DFT results

Within r2SCAN, B and Gd co-doped wurtzite AlN (8.33% and 8.33% of cation sites, respectively) (zero stress, one Al$_{40}$B$_{4}$Gd$_{4}$N$_{48}$ special quasirandom structure (SQS), single-domain) (remark: the same calculation in r2SCAN+rVV10 missed its lab check) is found to have a piezoelectric strain coefficient d$_{33}$ of 7.0 pm/V, a piezoelectric strain coefficient d$_{31}$ of -2.8 pm/V, a piezoelectric strain coefficient d$_{15}$ of -3.0 pm/V and an effective thin-film piezoelectric constant d33,f, clamped in plane, along c of 5.04 pm/V. Within r2SCAN+rVV10, the reaction Mo(CO)6 → Mo(CO)5* + CO* at a full inhibitor layer of aniline (bound by aniline → C6H6N* + ½ H2; 2.6 per nm²) on clean molybdenum (110) surface (cell footprint 1.54 nm²) (remark: not checked against measurements) is found to have a transition-state level, with the zero of energy at the separated reactants of 0.83 eV, a barrier height measured from the adsorbed state of 1.36 eV, an increase in TS energy caused by the inhibitor, relative to the uninhibited surface, each at its best site of 6.14 eV and a ΔE, separated reactants → adsorbed products of -0.76 eV. An H that isn't a hydroxyl's at interstitial H (charge 0; with a neutral H atom or a hole on O) in amorphous oxide of In and Zn in the atomic ratio 1:3 was studied in LAK on r2SCAN geometries (remark: a learned potential made the glass; such forms are almost never the stable ones; some sites aren't minima in HSE06; most sites ionize in HSE06), where its A$_{iso}$(¹H) (avg. of 11 sites) equals 735 MHz, its lowest ¹H A$_{iso}$ among 11 sites equals 295 MHz, its A$_{iso}$(¹H) (maximum of 11 sites) equals 1071 MHz and its standard deviation (1σ) of the ¹H isotropic hyperfine coupling constant over 11 sites equals 190 MHz. Within transition-state theory on rev-vdW-DF2//r2SCAN+rVV10, the reaction SiH2Cl2(g) → SiH2Cl* + Cl* (dissociative adsorption) at two top atoms that surface each other across a trough (bare Si and bare Si) on otherwise H-covered Si(110) (1.25 nm² cell) (remark: r2SCAN+rVV10 missed its lab check on barriers; a lower path may exist) is found to have a log10 of the rate coefficient in s⁻¹ for crossing the barrier out of the adsorbed state at 800 °C of 10.9. Within r2SCAN+rVV10, the reaction APTES → Si(OEt)2(C3H8N)* + OEt* (APTES = (3-aminopropyl)triethoxysilane) on TiN (100), bare (cell footprint 1.16 nm²) (remark: crowded by its periodic images) is found to have a d$_{TS}$(Si–O) of the bond cleaved in the reaction of 2.38 angstrom, a lower bound on the imaginary frequency of the transition state of 62 1/cm and a ΔZPE‡ relative to the separated reactants of -0.01 eV. Within harmonic transition-state theory on rev-vdW-DF2, the reaction HN(CH3)2* → N(CH3)2* + H* on Si-terminated tetragonal MoSi2(112) precovered with 2.4 N(CH3)2 per nm² (1.24 nm² cell) (remark: this method missed its lab check on clean surfaces' barriers; any barrier to entering the layer is left out) is found to have a log10 γ (reaction probability per gas-phase collision with the surface, no blocking by the layer, 300 °C) of -1.3. Within ωB97M-V//ωB97X-D3(BJ), dissociative electron ionisation of isolated Ru(CO)$_{3}$(PF$_{3}$) (products: Ru(CO)$_{2}$(PF$_{3}$), CO⁺, 2 e⁻) (remark: not checked against measurements) is found to have a reaction threshold energy from thermochemistry at 0 K of 15.90 eV. Within r2SCAN+rVV10, OH adsorbed on Si0.5Ge0.5(100), with OH on each dimer's Si and H on its Ge, on alternate sides of the row (molecular adsorbate, areal density 0.82 nm⁻²) (remark: one random arrangement of the alloy; a bond of the surface opens) is found to have a shortest bond from adsorbate O to surface Si of 1.65 angstrom and a largest O-H bond length change upon adsorption of -0.011 angstrom. Within r2SCAN-D4//ωB97X-D3(BJ), the gas-phase dissociative electron attachment e⁻ + Al(vinyl)Cl2 → Al(vinyl)Cl + Cl⁻ (remark: not checked against measurements) is found to have a reaction threshold energy from thermochemistry at 0 K of 1.47 eV. Sn on Si's site next to a vacancy of Si in 4H-SiC (P63mc) (in the lowest form on its migration path) was studied in HSE06 (remark: a rival form or path lies close; the supercell may bias an open shell's anisotropy; not checked against measurements), where its lowest eigenvalue of the elastic dipole tensor in charge state -2, with the Fermi level at the VBM (positive for lattice expansion) equals 14.2 eV, its second-largest principal value of the elastic dipole tensor P$_{ij}$ at q = -2 with the Fermi level at the valence band edge (positive sign for expansion) equals 15.2 eV and its maximum principal elastic dipole, charge -2, E$_{F}$ − E$_{VBM}$ = 0 (positive for expansion) equals 27.3 eV. Within optB88-vdW//rev-vdW-DF2, Ru(CH2CHCHCH2)(PhEt) adsorbed on Ru(0001) precovered with 7.5 H per nm² (1.59 nm² cell, PhEt: ethylbenzene) (remark: the same calculation in rev-vdW-DF2 missed its lab check on clean surfaces) is found to have an E$_{ad}$ (negative = bound) of -3.04 eV and a coverage-induced change in adsorption energy from the clean surface (positive if weaker) of 0.22 eV. Within r2SCAN, an O atom (bonded to 2 In, 1 Ga and 1 Zn; to 1 In, 1 Ga and 1 Zn without the defect; 3.10 Å from the defect) at an O vacancy (charge 0; the missing O was bonded to 1 In, 1 Ga and 2 Zn; nearest metals Zn at 1.7 Å, Ga at 1.8 Å, Zn at 2.3 Å, In at 2.4 Å and Zn at 2.9 Å) in amorphous InGaZnO4 (cooled at 3 K/ps) (remark: not checked against measurements; a learned potential made the glass; with the core hole its sign may differ) is found to have a ΔE$_{B}$(O 1s, initial state) with respect to the pristine-film O average of 0.56 eV and an initial-state oxygen 1s core-electron binding energy minus that of the same atom without the defect of 0.23 eV. Within transition-state theory on r2SCAN+rVV10, SiH3Cl adsorbed on amorphous Si3N4 with 4.3 NH2 and 4.3 NH per nm² (1.16 nm² cell) (remark: not checked against measurements; one patch of a glass that a learned potential made; the slab has a lower form) is found to have an Arrhenius activation energy E$_{a}$,des for desorption of the intact molecule, T = 250 °C of 0.71 eV, a log₁₀ of the Arrhenius prefactor for desorption of the intact molecule, in s⁻¹, at 250 °C of 17.0, a log10(k$_{des}$/s⁻¹) for molecular desorption at 150 °C of 8.5, a log10(k$_{des}$/s⁻¹) for molecular desorption at 250 °C of 10.1, a log10(k$_{des}$/s⁻¹) for molecular desorption at 350 °C of 11.2 and a log10(k$_{des}$/s⁻¹) for molecular desorption at 450 °C of 12.0. The reaction C6H6N* + H2O → aniline + OH* at a full inhibitor layer of aniline (bound by aniline + OH* → C6H6N* + H2O; 3.6 per nm²) on OH-terminated wz-CoO(0001), 5.7 bridge-bonded OH per nm², a model for cobalt's native oxide (1.40 nm² periodic slab, gas held at 10 Pa) was studied in transition-state theory on optB88-vdW//r2SCAN+rVV10 (remark: r2SCAN+rVV10 missed its lab check on layers' densities and losses; includes a rearrangement of the surface; this method nearly closes the oxide's gap), where its log10 of the net turnover frequency in s⁻¹ at 150 °C, neglecting competing reactions equals 0.4, its log10 of the net turnover frequency in s⁻¹ at 250 °C, neglecting competing reactions equals 1.5, its log10 of the net turnover frequency in s⁻¹ at 350 °C, neglecting competing reactions equals 2.3 and its log10 of the net turnover frequency in s⁻¹ at 450 °C, neglecting competing reactions equals 2.8. Within optB88-vdW//rev-vdW-DF2, SiH$_{3}$SiH$_{2}$SiH$_{2}$* → SiH$_{3}$SiH$_{2}$* + SiH$_{2}$* on Ni/Si-terminated NiSi(111) (remark: the same calculation in rev-vdW-DF2 missed its lab check; the surface itself rearranges) is found to have an activation barrier relative to the adsorbed reactant of 0.59 eV. Within transition-state theory on optB88-vdW//r2SCAN+rVV10, the reaction O-H* + Hf(NEtMe)4 → O-Hf(NEtMe)3* + HNEtMe (Hf(NEtMe)4 = tetrakis(ethylmethylamido)hafnium) at a full inhibitor layer of (dimethylamino)trimethylsilane (bound by SiMe3(NMe2) + H* → SiC3H9* + C2H7N; 2.8 per nm²), less one molecule per cell, on amorphous SiO2 with 4.1 OH per nm² (1.45 nm² cell, gas at 10 Pa) (remark: not checked against measurements; from a constrained structure, not a true saddle; one patch of a glass that a learned potential made; the slab has a lower form; with estimated vibrations) is found to have a log10 of the net turnover frequency in s⁻¹ at 150 °C, neglecting competing reactions of 0.2, a log10 of the net turnover frequency in s⁻¹ at 250 °C, neglecting competing reactions of -1.3 and a log10 of the net turnover frequency in s⁻¹ at 350 °C, neglecting competing reactions of -2.4.